Simulation summary

MgZnZr<sub>2</sub>O<sub>6</sub> (Cm, monoclinic) was studied in r²SCAN, where its ρ equals 5.552 g/cm3, its mean nearest-neighbour distance equals 2.046 Å, its lattice parameter a equals 12.84 Å, its length of lattice vector b equals 3.211 Å, its unit cell dimension c equals 5.345 Å and its lattice angle β of the conventional cell equals 92.57 °.
hexagonal La2O3 (P-3m1) (+3% uniaxial strain along [11-20]) was studied in GW (G0W0@PBE), where its computed VBM–CBM gap equals 5.06 eV. When unstrained La2O3 (P-3m1) is measured, the band gap is 6.0 eV.
Pb<sub>5</sub>C<sub>4</sub>Ge (R3m, rhombohedral) (under 1.5 GPa) was studied in r²SCAN, where its DOS near E<sub>F</sub> (about ±0.2 eV) equals 0.180 states/eV per atom.
zircon-type LuVO4 (I41/amd) (+4.5% uniaxial strain along [001]) was studied in PBE, where its hole effective mass (harmonic mean over directions) equals 4.011 mₑ, its energy relative to the unstrained structure equals 16.95 meV/atom and its tension-positive uniaxial stress equals 8.636 GPa.
Within PBE, YO (F-43m, cubic) (+2% (110) biaxial strain, out-of-plane dimension fixed) is found to have a DOS near E<sub>F</sub> (about ±0.2 eV) of 0.808 states/eV per atom, a Fermi-surface average of v<sub>F</sub> of 3.765 10⁵ m/s, an energy relative to the unstrained structure of 11.03 meV/atom and an average in-plane stress (σ<sub>xx</sub> + σ<sub>yy</sub>)/2 (tensile > 0) of 4.506 GPa.
SiAs2O7 (P63/m) (on the lattice of SiP2O7) was studied in revTPSS, where its computed VBM–CBM gap equals 3.86 eV.
BaNi<sub>2</sub>GeAs (C2/m, monoclinic) (C2/m ordering, 56% unlike pairs) was studied in LAK, where its DOS near E<sub>F</sub> (about ±0.4 eV) equals 0.556 states/eV per atom.
HfSe2 (Fm-3m) was studied in SevenNet-l3i5 (machine-learned potential), where its average volume per atom equals 23.8 Å³ per atom.